DFT results

r²SCAN predicts that TiTaMoCo (space group No. 216) has a calculated energy gap of 0.00 eV.

PBEsol gives CoCu7 (space group P2/m) a mean Co-site bond distance (CN = 12) of 2.506 Å.

r2SCAN+rVV10 gives Ti₄NiAg (space group No. 123) (+2% biaxial strain in the (110) plane) a calculated energy gap of 0.00 eV.

r²SCAN predicts that Ag₂HgSnS₃Se (space group No. 8) has a median photon energy of the optical transitions of 3.817 eV.